First-principles data

uncovered (111) face of copper, surface Cu atom (bonded to 9 Cu, and to N of the adsorbate; 0.1 Å above the adsorbate-free surface's top heavy atom; one of 2 alike) beside the adsorbed product of the step N2H4 → NHNH2* + H* (N2H4 dissociates at a bond to H), surface concentration Γ = 1.14 nm⁻² by r2SCAN+rVV10 (remark: the product may have lower forms) -> shortest Cu–Cu bond 2.45 angstrom, largest bonded Cu–Cu distance 2.71 angstrom, Cu(surface)-N(adsorbate) bond distance 2.05 angstrom